1. TlSnCl3 in P-1, neutral Sn interstitial, 30-atom cell: r2SCAN+rVV10 largest shift of a host atom 0.855 Å
2. CaSr5Zn6 in C2/m, La(Sr) center (site 3 of 3), substituted fraction x = 1/15: r2SCAN substitution energy -0.47 eV
3. O4Ra2Zr in I4/mmm: PET-MAD-S 1.6 (machine-learned potential) volume 18.2 Å³ per atom
4. InPt2Ti2, (100)-cut slab, roughly 7 angstroms thick, using the ordered phase's crystallographic axes, outermost platinum atoms replaced by gold: LDA density of states within about 0.2 eV of the Fermi level 1.283 states/eV per atom
5. In2NSc6 in Fm-3m: PBEsol bulk modulus 81 GPa
6. (100) Al2B2CoMn2 surface in Cmmm, 5.7 Å thick film: HSE06 (remark: doubtful: it includes the strain energy of another functional's geometry) surface energy 1.64 J/m²
7. IrMg3Pt2Y3 in P31m, neutral Ir(i) center, 27-atom simulation cell: HSE12s density of states within about 0.4 eV of the Fermi level 0.504 states/eV per atom
8. As5GaIn5Sb in Cm, neutral Li(i) center, 36-atom supercell, referenced to the pure elements: PBEsol (remark: doubtful) formation energy -0.43 eV
9. CdPb6ZnZr10 in P-31m: LDA (remark: doubtful: it includes the strain energy of another functional's geometry) formation energy -0.39 eV per atom
10. Nb2Se2Te4W in P3m1, neutral V(Nb) center (site 1 of 2), 36-atom supercell, referenced to the pure elements: HSE06 (remark: doubtful: it includes the strain energy of another functional's geometry) formation energy 2.58 eV
11. AgPd2Ti2 in P4/mbm: PBEsol density of states within about 0.2 eV of the Fermi level 1.016 states/eV per atom, shear modulus (Hill average) 45.25 GPa, Young's modulus (Hill average) 123.7 GPa, elastic constant C11 202.5 GPa, elastic constant C12 127.2 GPa, elastic constant C13 135.2 GPa
12. HfSn3S2Se6 in Pm, Cl substituting for S (next to 3 Sn), 1 in 8: r2SCAN+D3(BJ) lattice constant a 6.588 Å, lattice constant b 3.772 Å, lattice constant c 12.27 Å, mean distance from the doped site to its 3 nearest neighbours 2.804 Å, change in volume per atom -0.167 %
13. BaMoO8V2 in C2/m: PBEsol volume 15.6 Å³ per atom
14. wurtzite OZn, Nb(Zn) center, substituted fraction x = 1/18: HSE06 (remark: doubtful: the moment doesn't fit the electron count, so bands are partly filled on this k-mesh) calculated widest gap near the Fermi level 2.360 eV, calculated gap between filled and empty levels 0.000 eV, net spin moment of the cell 2 μB, largest spin moment on one atom 1.515 μB; vs observed: undoped OZn (P63mc): band gap = 3.2 eV (300 K)
15. HfTeSe4, Br substituting for Se (next to 2 Hf and 1 Te) in a sheet, 1 in 24: PBEsol (remark: doubtful) substitution energy -0.03 eV
16. CaMg5Zn2 in Immm: r2SCAN density of states within about 0.4 eV of the Fermi level 0.376 states/eV per atom